First-principles data

HfZrSn2S8 in P2/m, No. 10, 1/1 SL by r2SCAN+rVV10 => direction-averaged hole mass mh (harmonic mean) 0.700 m0, median optical transition energy 5.203 eV
SrLiCuO2 in P-4m2, No. 115, 2/2 SL by vdW-DF-C09 => direction-averaged hole mass mh (harmonic mean) 1.092 m0
Tl2Ag2SeS in P21/m, No. 11, 2/2 SL by PBEsol (remark: doubtful: the gap is so narrow that the bands may be inverted) => direction-averaged hole mass mh (harmonic mean) 0.677 m0
CuC2N3 (copper(I) dicyanamide) in Cmcm, No. 63 by EV93 (remark: doubtful) => direction-averaged hole mass mh (harmonic mean) 1.109 m0